Computed values

crystal, symmetry, system, theory, result, measured
I₂Li₄O, #139, -, PET-OMAD-S (machine-learned potential), V/N 18 Å^3/atom, -
BaTiO₃ (barium titanium oxide), #38, +1.5% shear strain between [001] and [010], MS2, calculated band gap 2.5 eV, BaTiO3 (P4mm): band gap = 3.3 eV (n-type)